DFT results

Calculations on AuAgNa2F8 in Fmmm with GGA-PBEsol yield a shear modulus (VRH average) of 17.32 GPa, an isotropic Young's modulus in the Voigt–Reuss–Hill (VRH) scheme of 44.28 GPa, a highest Γ-point phonon frequency of the simulation cell of 574.5 cm-1, a formation energy referenced to the I4/mcm phases of NaAgF4 and NaAuF4 of 0.848 meV/atom, a Poisson's ratio ν_H in the Hill approximation of 0.278 and a polycrystalline longitudinal elastic wave velocity v_l of 3.341 km s⁻¹.